ferroelectric lithium tantalate (R3c), Ag atom occupying a Li lattice site; DD-RSH-CAM; Ag–O nearest-neighbour bond length for charge +4: 1.96 Å; off-centre displacement of the Ag atom at charge +4: 0.32 Å; Ag–O nearest-neighbour bond length for charge +3: 1.99 Å; off-centre displacement of the Ag atom at charge +3: 0.26 Å; Ag–O nearest-neighbour bond length for charge +2: 2.15 Å; off-centre displacement of the Ag atom at charge +2: 0.16 Å
nickel monoaluminide (Pm-3m), Ag randomly substituted for Al, 6.1 per 100 lattice sites, or 12% of the Al sites, atoms at rest, averaged over directions; PBEsol + Kubo-Greenwood; residual electrical resistivity: 10.2 uOhm cm; specific residual resistivity of the defects ρ_0/c: 1.7 μΩ cm per % of sites
ordered Hf0.5Zr0.5O2 (Pc), Ga atom occupying a Hf lattice site complexed with a W atom occupying a Hf lattice site, polar orthorhombic phase, Hf and Zr in alternate (001) planes, charge -2, spin 3/2, about C1 symmetry, nucleus: O with 1 Ga at 1.93 Å, 1 W at 2.10 Å and 1 Zr at 2.13 Å, 2.1 Å from the atom with the most spin; r2SCAN on HSE06 geometries (remark: in a test radical the isotropic part was over 25% off the all-electron value); isotropic hyperfine interaction with the oxygen-17 nucleus: -3.84 MHz; electron–nuclear dipolar coupling constant T for ¹⁷O (A∥ = A_iso + 2T): 1.89 MHz
Ge dangling bond (backed by two Si and one Ge) with N in place of the Ge near the interface of SiO2 on relaxed Si0.75Ge0.25(001), 0.9 Å into the Si0.75Ge0.25 from interface 1; HISS (remark: one site in one model; shallow levels aren't counted); stable charge from the valence band maximum to the conduction band minimum of Si0.75Ge0.25: 0.00 e
the reaction HI* → H* + I* on Si-terminated PtSi(011) (axes b < a < c) precovered with 6.3 I per nm², 1.58 nm² cell; RPBE//rev-vdW-DF2 (remark: not checked against measurements; the surface itself rearranges); reaction energy for separately adsorbed reactants and products: 0.83 eV
amorphous HfO2 on amorphous InGa3Zn2O8, added F atom (bonded to 2 Hf at 2.13 to 2.19 Å with an angle of 102°; 0.9 Å into the amorphous HfO2 from the interface) at an O vacancy with added 2 F (charge 0; 0.3 Å into the amorphous HfO2 from the interface) in a stack; PBEsol ΔSCF on HSE06 geometries (remark: atoms' shifts narrowly missed their lab check; one small model of the interface); core-level F 1s binding energy (on a scale that puts the mean O 1s line of the amorphous HfO2 at 531 eV, calibrated to one measured line of each element): 685.28 eV
titanium trialuminide (I4/mmm), D022 structure, in shear on (001) along [110], other stresses relaxed; DFT (r2SCAN) (remark: not checked against measurements; in r2SCAN an instability sets in before the peak); γ_eng at τ_peak: 22.8 %
Langmuir–Hinshelwood step Co(tmeda)(C2H5)Cl* + H* → Co(tmeda)Cl* + C2H6* on Co(0001), tmeda: tetramethylethylenediamine; r2SCAN+rVV10//rev-vdW-DF2 (remark: this method puts whole depositions too far uphill; a pose with a barely broken bond is lower); reaction energy for separately adsorbed reactants and products: -0.74 eV